Calculated properties

We ran mTASK on C5H4N2O3Se2 (#2) (lattice parameters set to C5H4N2O3S2 values) and found that its theoretical E_gap is 2.9 eV.